Relaxed structures from a DFT study of interstitial Ta at the perfect screw dislocation in Si (Fd-3m)

They can include metastable forms and reference structures, such as a clean host or a free molecule. Learned potentials proposed many of the starting structures, and made any amorphous part.

The defect in the dipole's cell (Si576Ta, charge +1), relaxed in r2SCAN:
577
Lattice="20.3435 -18.8596 1.9249 19.8426 18.8596 -1.9245 0 0 15.3992" pbc="T T T"
Si 28.885 9.814 -0.952
Si 13.283 8.964 -0.689
Si 26.65 9.076 -0.727
Si 13.279 6.609 -0.624
Si 15.503 9.771 -0.552
Si 24.41 13.009 -0.573
Si 17.762 5.875 -0.458
Si 24.433 5.928 -0.52
Si 19.971 9.038 -0.491
Si 22.192 9.844 -0.531
Si 15.502 12.129 -0.523
Si 22.187 12.202 -0.483
Si 19.98 6.682 -0.445
Si 17.72 12.933 -0.448
Si 17.79 3.522 -0.317
Si 17.7 15.289 -0.323
Si 19.911 16.102 -0.296
Si 19.851 18.454 -0.052
Si 13.569 -0.452 0.049
Si 15.734 0.364 -0.027
Si 39.063 0.385 0.001
Si 5.596 0.44 0.08
Si 28.775 0.489 0.316
Si 24.64 -3.51 0.399
Si 13.503 -2.811 0.36
Si 32.226 2.653 0.433
Si 5.487 2.784 0.358
Si 26.861 -2.709 0.544
Si 34.66 3.485 0.484
Si 11.318 -3.7 0.644
Si 7.718 3.508 0.608
Si 11.302 -6.019 0.718
Si 7.712 5.883 0.703
Si 29.143 -6.672 0.839
Si 30.006 6.657 0.866
Si 30.01 9.02 0.922
Si 9.052 -6.686 1.045
Si 9.925 9.015 0.971
Si 9.926 6.651 1.051
Si 31.357 -5.904 1.183
Si 27.749 6.011 1.19
Si 12.161 9.759 1.191
Si 25.541 9.85 1.246
Si 31.346 -3.529 1.277
Si 27.7 3.698 1.305
Si 14.409 5.844 1.347
Si 25.542 12.214 1.303
Si 6.762 -2.665 1.378
Si 12.203 2.677 1.351
Si 16.631 6.644 1.441
Si 23.318 6.708 1.415
Si 16.624 9 1.389
Si 23.314 9.065 1.378
Si 18.845 9.804 1.432
Si 14.376 12.915 1.386
Si 4.544 -3.488 1.499
Si 33.575 -2.798 1.515
Si 14.424 3.486 1.494
Si 21.1 5.902 1.488
Si 18.837 12.16 1.471
Si 21.055 12.966 1.464
Si 10.285 -0.549 1.602
Si 18.912 2.735 1.642
Si 25.53 2.786 1.558
Si 21.123 3.547 1.623
Si 21.028 15.32 1.601
Si 33.456 -0.45 1.796
Si 23.329 -0.385 1.924
Si 35.694 0.324 1.884
Si 2.198 0.415 1.903
Si 12.404 0.353 1.883
Si 18.987 0.385 1.908
Si 25.495 0.427 1.852
Si 16.78 -0.432 1.956
Si 6.676 -0.34 2.026
Si 19.165 -16.124 2.175
Si 21.376 -15.306 2.203
Si 21.277 -3.54 2.211
Si 16.831 -2.784 2.187
Si 21.357 -12.952 2.335
Si 19.09 -6.696 2.339
Si 21.308 -5.893 2.349
Si 14.618 -3.588 2.29
Si 23.487 -2.726 2.259
Si 4.365 3.574 2.285
Si 16.894 -12.205 2.37
Si 23.574 -12.147 2.409
Si 16.881 -9.852 2.426
Si 23.568 -9.79 2.441
Si 19.103 -9.051 2.38
Si 14.631 -5.944 2.421
Si 35.674 2.649 2.356
Si 14.669 -12.971 2.549
Si 25.79 -6.629 2.516
Si 10.152 -2.772 2.511
Si 31.138 3.508 2.52
Si 12.396 -9.087 2.64
Si 25.787 -8.984 2.579
Si 12.413 -6.737 2.629
Si 28.037 -3.5 2.587
Si 28.027 -5.867 2.704
Si 8.813 2.867 2.655
Si 31.14 5.863 2.72
Si 28.793 0.555 2.829
Si 8.71 0.561 2.931
Si 28.886 9.826 2.904
Si 7.932 -5.867 3.037
Si 11.06 5.848 3.044
Si 32.506 -6.75 3.106
Si 28.901 2.863 3.103
Si 7.945 -3.498 3.154
Si 30.245 -2.776 3.226
Si 11.061 3.482 3.184
Si 13.284 6.633 3.231
Si 26.649 6.719 3.174
Si 13.277 8.996 3.166
Si 26.655 9.075 3.152
Si 24.429 5.931 3.34
Si 15.503 9.78 3.296
Si 22.189 9.837 3.317
Si 15.495 12.136 3.324
Si 24.407 12.998 3.266
Si 34.706 -3.586 3.436
Si 17.755 5.868 3.39
Si 19.974 6.676 3.401
Si 19.968 9.032 3.356
Si 22.186 12.194 3.363
Si 17.716 12.935 3.402
Si 36.922 -2.792 3.544
Si 3.394 -2.72 3.481
Si 15.563 2.697 3.476
Si 17.779 3.512 3.529
Si 24.434 3.578 3.478
Si 17.695 15.29 3.531
Si 22.23 2.765 3.576
Si 19.904 16.105 3.559
Si 26.76 -0.346 3.726
Si 3.242 -0.38 3.817
Si 36.874 -0.44 3.773
Si 15.605 0.355 3.831
Si 22.287 0.415 3.838
Si 32.489 0.356 3.849
Si 39.08 0.382 3.826
Si 19.832 18.455 3.822
Si 13.38 -0.459 3.931
Si 20.098 -0.403 3.862
Si 5.407 0.435 3.897
Si 22.499 -16.096 4.1
Si 18.035 -15.339 4.129
Si 17.95 -3.568 4.128
Si 20.162 -2.754 4.107
Si 30.375 -0.556 4.142
Si 24.634 -3.49 4.246
Si 13.489 -2.804 4.209
Si 5.473 2.793 4.21
Si 18.007 -12.983 4.278
Si 24.692 -12.932 4.336
Si 20.232 -12.18 4.266
Si 20.222 -9.822 4.308
Si 15.756 -6.722 4.334
Si 22.437 -6.659 4.3
Si 17.974 -5.922 4.258
Si 34.49 3.503 4.28
Si 15.757 -9.078 4.367
Si 22.445 -9.018 4.35
Si 24.66 -5.852 4.396
Si 26.854 -2.672 4.366
Si 32.275 2.68 4.363
Si 13.511 -12.204 4.465
Si 26.913 -12.151 4.507
Si 13.532 -9.861 4.519
Si 26.912 -9.796 4.52
Si 11.257 -3.524 4.458
Si 7.658 3.684 4.495
Si 11.262 -5.899 4.557
Si 7.673 6.003 4.569
Si 29.146 -6.688 4.694
Si 30.008 6.662 4.705
Si 29.141 -9.046 4.767
Si 9.93 9.023 4.823
Si 30.014 9.024 4.772
Si 9.048 -6.67 4.902
Si 9.925 6.665 4.896
Si 31.399 -6.026 5.018
Si 27.796 5.886 5.047
Si 31.409 -3.706 5.092
Si 27.804 3.512 5.146
Si 12.159 9.773 5.068
Si 25.526 9.874 5.095
Si 6.772 -2.698 5.199
Si 12.214 2.648 5.229
Si 14.409 5.831 5.195
Si 16.625 8.999 5.236
Si 23.309 9.067 5.229
Si 25.529 12.227 5.157
Si 14.382 12.908 5.247
Si 4.55 -3.505 5.337
Si 14.434 3.469 5.349
Si 21.092 5.906 5.338
Si 16.631 6.64 5.291
Si 23.309 6.71 5.268
Si 18.848 9.801 5.28
Si 18.843 12.158 5.317
Si 21.062 12.969 5.311
Si 33.594 -2.815 5.37
Si 25.573 2.785 5.393
Si 21.039 15.326 5.446
Si 8.69 0.531 5.451
Si 18.901 2.736 5.491
Si 21.11 3.552 5.475
Si 33.659 -0.456 5.68
Si 6.572 -0.374 5.731
Si 18.967 0.385 5.734
Si 25.683 0.441 5.67
Si 16.777 -0.434 5.76
Si 23.459 -0.375 5.767
Si 2.196 0.412 5.801
Si 35.824 0.357 5.755
Si 12.301 0.323 5.877
Si 19.164 -16.128 6.021
Si 21.377 -15.313 6.042
Si 16.824 -2.783 6.028
Si 14.614 -3.591 6.136
Si 21.288 -3.53 6.065
Si 23.504 -2.717 6.118
Si 35.676 2.698 6.11
Si 4.356 3.573 6.139
Si 21.356 -12.958 6.179
Si 16.883 -12.206 6.225
Si 19.101 -9.048 6.233
Si 19.094 -6.692 6.192
Si 21.314 -5.886 6.202
Si 14.659 -13.001 6.327
Si 23.576 -12.155 6.257
Si 16.879 -9.849 6.277
Si 23.567 -9.799 6.289
Si 14.63 -5.945 6.262
Si 25.794 -9.017 6.421
Si 12.404 -6.718 6.438
Si 25.785 -6.655 6.359
Si 28.006 -3.505 6.409
Si 8.823 2.753 6.361
Si 31.109 3.485 6.42
Si 12.397 -9.07 6.456
Si 28.01 -5.871 6.546
Si 10.162 -2.882 6.505
Si 31.133 5.852 6.56
Si 30.356 -0.584 6.661
Si 10.266 -0.577 6.781
Si 28.886 9.819 6.75
Si 7.916 -5.863 6.896
Si 30.254 -2.891 6.933
Si 11.043 5.844 6.887
Si 32.502 -6.732 7.004
Si 7.915 -3.498 7.033
Si 11.03 3.476 7.006
Si 26.649 6.728 6.971
Si 13.283 8.963 7.01
Si 26.653 9.076 6.973
Si 28.909 2.759 7.091
Si 13.279 6.608 7.076
Si 15.503 9.768 7.146
Si 24.41 13.009 7.127
Si 17.762 5.876 7.243
Si 24.436 5.927 7.179
Si 19.972 9.038 7.209
Si 22.192 9.844 7.169
Si 15.503 12.125 7.175
Si 22.187 12.202 7.216
Si 17.722 12.925 7.25
Si 34.709 -3.599 7.292
Si 3.414 -2.722 7.322
Si 15.58 2.706 7.337
Si 24.448 3.572 7.312
Si 19.98 6.682 7.257
Si 36.92 -2.795 7.4
Si 22.236 2.766 7.411
Si 17.79 3.523 7.387
Si 17.704 15.278 7.375
Si 19.912 16.1 7.404
Si 32.393 0.315 7.555
Si 22.287 0.414 7.642
Si 19.853 18.453 7.649
Si 13.57 -0.451 7.75
Si 3.372 -0.378 7.675
Si 20.08 -0.403 7.689
Si 26.664 -0.372 7.714
Si 36.88 -0.446 7.66
Si 15.734 0.365 7.673
Si 39.064 0.382 7.702
Si 5.596 0.439 7.778
Si 22.485 -16.095 7.959
Si 18.04 -15.336 7.978
Si 17.942 -3.563 7.974
Si 20.154 -2.753 7.952
Si 28.784 0.533 7.989
Si 18.016 -12.982 8.121
Si 20.235 -12.177 8.11
Si 22.438 -6.663 8.149
Si 17.967 -5.919 8.106
Si 24.644 -3.505 8.098
Si 13.503 -2.81 8.06
Si 5.487 2.784 8.055
Si 34.51 3.477 8.077
Si 24.695 -12.932 8.191
Si 20.226 -9.822 8.154
Si 15.751 -9.077 8.215
Si 22.447 -9.019 8.197
Si 15.747 -6.721 8.184
Si 24.661 -5.863 8.243
Si 26.865 -2.697 8.242
Si 32.302 2.641 8.188
Si 13.519 -12.221 8.286
Si 13.523 -9.857 8.35
Si 11.317 -3.695 8.347
Si 7.718 3.508 8.306
Si 26.909 -12.13 8.403
Si 26.909 -9.78 8.396
Si 11.302 -6.012 8.423
Si 7.712 5.882 8.402
Si 29.143 -6.674 8.539
Si 29.145 -9.037 8.618
Si 30.015 6.672 8.555
Si 30.021 9.031 8.624
Si 9.052 -6.682 8.747
Si 9.925 9.014 8.671
Si 9.926 6.65 8.75
Si 31.359 -5.908 8.883
Si 27.763 6.007 8.882
Si 12.16 9.757 8.891
Si 25.543 9.851 8.944
Si 31.351 -3.535 8.977
Si 27.746 3.689 8.961
Si 14.408 5.844 9.048
Si 25.543 12.215 9.003
Si 6.763 -2.666 9.078
Si 12.203 2.678 9.051
Si 16.631 6.644 9.142
Si 23.324 6.708 9.115
Si 16.624 9 9.09
Si 23.316 9.065 9.078
Si 18.845 9.803 9.133
Si 14.38 12.904 9.088
Si 4.544 -3.488 9.199
Si 33.585 -2.818 9.22
Si 25.565 2.793 9.242
Si 14.424 3.486 9.195
Si 21.105 5.903 9.189
Si 18.838 12.158 9.171
Si 21.055 12.966 9.164
Si 10.284 -0.546 9.302
Si 18.918 2.736 9.345
Si 21.131 3.548 9.326
Si 21.028 15.319 9.301
Si 33.477 -0.476 9.493
Si 25.502 0.434 9.549
Si 23.336 -0.382 9.623
Si 35.703 0.326 9.588
Si 2.199 0.414 9.602
Si 12.404 0.354 9.584
Si 18.988 0.386 9.608
Si 16.781 -0.43 9.656
Si 6.676 -0.341 9.726
Si 19.155 -16.127 9.873
Si 21.368 -15.306 9.9
Si 21.279 -3.539 9.91
Si 16.832 -2.782 9.886
Si 35.667 2.671 9.919
Si 21.36 -12.951 10.023
Si 19.09 -6.698 10.037
Si 21.308 -5.893 10.049
Si 14.62 -3.586 9.99
Si 23.489 -2.724 9.958
Si 4.365 3.574 9.981
Si 16.886 -12.216 10.071
Si 23.576 -12.147 10.103
Si 16.88 -9.858 10.119
Si 23.569 -9.79 10.138
Si 19.101 -9.054 10.078
Si 14.632 -5.941 10.119
Si 14.661 -13.02 10.152
Si 25.792 -6.628 10.214
Si 10.151 -2.768 10.213
Si 31.16 3.484 10.232
Si 12.412 -9.084 10.321
Si 25.788 -8.983 10.277
Si 12.417 -6.736 10.331
Si 28.042 -3.496 10.284
Si 28.029 -5.864 10.402
Si 8.812 2.869 10.354
Si 31.156 5.844 10.402
Si 28.808 0.562 10.511
Si 8.709 0.563 10.63
Si 28.89 9.825 10.603
Si 7.932 -5.867 10.739
Si 11.059 5.848 10.744
Si 32.507 -6.752 10.806
Si 28.92 2.865 10.793
Si 26.659 9.076 10.85
Si 7.945 -3.497 10.856
Si 30.251 -2.772 10.921
Si 11.06 3.482 10.884
Si 13.283 6.634 10.932
Si 26.664 6.72 10.867
Si 13.276 8.996 10.867
Si 24.442 5.933 11.039
Si 15.503 9.778 10.999
Si 22.189 9.837 11.016
Si 15.496 12.134 11.027
Si 24.406 12.998 10.966
Si 34.713 -3.602 11.138
Si 17.756 5.869 11.09
Si 19.975 6.676 11.101
Si 19.969 9.032 11.057
Si 22.185 12.194 11.063
Si 17.716 12.934 11.103
Si 36.927 -2.803 11.237
Si 3.394 -2.72 11.181
Si 15.564 2.698 11.176
Si 17.78 3.512 11.229
Si 24.464 3.58 11.169
Si 17.695 15.289 11.23
Si 22.251 2.767 11.275
Si 19.904 16.103 11.259
Si 26.773 -0.341 11.42
Si 36.883 -0.454 11.46
Si 3.242 -0.38 11.518
Si 32.524 0.338 11.546
Si 15.605 0.356 11.531
Si 22.292 0.417 11.536
Si 39.084 0.379 11.528
Si 19.834 18.453 11.524
Si 13.38 -0.458 11.631
Si 20.102 -0.401 11.561
Si 5.407 0.435 11.597
Si 22.5 -16.096 11.795
Si 18.037 -15.341 11.841
Si 17.952 -3.567 11.826
Si 20.164 -2.753 11.806
Si 30.389 -0.546 11.826
Si 24.637 -3.487 11.943
Si 13.489 -2.803 11.908
Si 5.473 2.794 11.908
Si 34.628 3.531 11.911
Si 18.034 -12.984 11.962
Si 24.691 -12.932 12.033
Si 20.25 -12.177 11.957
Si 20.228 -9.819 12.003
Si 22.449 -9.015 12.048
Si 15.757 -6.724 12.03
Si 22.44 -6.656 11.998
Si 17.975 -5.922 11.956
Si 13.531 -12.239 12.109
Si 15.764 -9.082 12.06
Si 24.663 -5.85 12.095
Si 26.857 -2.667 12.062
Si 32.23 2.645 12.095
Si 26.913 -12.151 12.205
Si 13.545 -9.886 12.194
Si 26.912 -9.796 12.218
Si 11.256 -3.522 12.158
Si 7.657 3.685 12.194
Si 11.262 -5.896 12.252
Si 7.671 6.004 12.269
Si 29.147 -6.687 12.392
Si 30.033 6.647 12.399
Si 29.141 -9.046 12.466
Si 9.929 9.024 12.522
Si 30.016 9.013 12.47
Si 9.05 -6.669 12.605
Si 9.923 6.666 12.596
Si 31.399 -6.024 12.717
Si 31.408 -3.705 12.789
Si 27.827 3.522 12.845
Si 27.806 5.895 12.752
Si 12.158 9.775 12.769
Si 25.527 9.874 12.792
Si 6.771 -2.697 12.899
Si 12.213 2.648 12.928
Si 14.408 5.831 12.895
Si 16.625 8.999 12.938
Si 23.31 9.067 12.928
Si 25.529 12.227 12.856
Si 14.381 12.91 12.949
Si 4.55 -3.504 13.037
Si 14.433 3.469 13.048
Si 21.095 5.906 13.036
Si 16.63 6.64 12.992
Si 23.313 6.71 12.964
Si 18.847 9.803 12.981
Si 18.841 12.161 13.019
Si 21.061 12.969 13.012
Si 33.598 -2.825 13.066
Si 25.587 2.785 13.102
Si 21.039 15.326 13.147
Si 8.69 0.532 13.151
Si 18.906 2.736 13.188
Si 21.117 3.552 13.169
Si 33.665 -0.472 13.386
Si 6.571 -0.373 13.431
Si 35.828 0.339 13.428
Si 18.968 0.385 13.433
Si 25.691 0.44 13.366
Si 16.778 -0.434 13.459
Si 23.464 -0.372 13.464
Si 2.197 0.412 13.502
Si 12.3 0.323 13.577
Si 19.178 -16.129 13.717
Si 21.387 -15.315 13.742
Si 16.825 -2.784 13.726
Si 14.614 -3.592 13.834
Si 21.292 -3.526 13.764
Si 23.508 -2.714 13.816
Si 35.741 2.66 13.823
Si 4.359 3.573 13.839
Si 14.757 -12.955 13.945
Si 21.361 -12.959 13.877
Si 16.96 -12.191 13.92
Si 19.116 -9.038 13.93
Si 19.1 -6.685 13.89
Si 21.319 -5.881 13.901
Si 23.578 -12.154 13.956
Si 16.897 -9.839 13.969
Si 23.568 -9.798 13.988
Si 14.632 -5.947 13.958
Si 30.935 3.391 13.982
Ta 33.356 4.238 13.993
Si 12.395 -9.081 14.121
Si 25.795 -9.017 14.121
Si 12.406 -6.722 14.129
Si 25.786 -6.654 14.058
Si 28.004 -3.505 14.106
Si 8.822 2.754 14.061
Si 28.01 -5.871 14.245
Si 10.162 -2.882 14.204
Si 30.349 -0.584 14.346
Si 31.073 5.774 14.28
Si 10.266 -0.577 14.481
Si 7.915 -5.863 14.595
Si 30.251 -2.889 14.63
Si 11.042 5.845 14.586
Si 32.501 -6.729 14.704
Si 7.915 -3.497 14.733
Si 11.029 3.477 14.705
Si 26.647 6.728 14.672
Si 28.815 2.717 14.863
Si 34.708 -3.595 14.994
Si 3.413 -2.722 15.023
Si 15.579 2.705 15.035
Si 24.446 3.574 15.012
Si 36.919 -2.789 15.097
Si 22.234 2.765 15.11
Si 32.383 0.325 15.233
Si 22.287 0.412 15.339
Si 3.372 -0.378 15.376
Si 20.079 -0.404 15.387
Si 26.651 -0.388 15.414
Si 36.876 -0.436 15.353
Si 22.491 -16.094 15.66
Si 18.071 -15.325 15.672
Si 17.94 -3.565 15.673
Si 20.154 -2.754 15.651
Si 18.038 -12.978 15.832
Si 20.25 -12.174 15.815
Si 22.438 -6.663 15.849
Si 17.967 -5.922 15.805
Si 24.693 -12.931 15.894
Si 20.229 -9.819 15.855
Si 15.765 -9.084 15.911
Si 22.449 -9.019 15.898
Si 15.743 -6.723 15.882
Si 24.66 -5.867 15.943
Si 13.59 -12.158 15.965
Si 13.508 -9.811 16.043
Si 26.907 -12.13 16.105
Si 26.909 -9.779 16.097
Si 29.144 -9.036 16.318
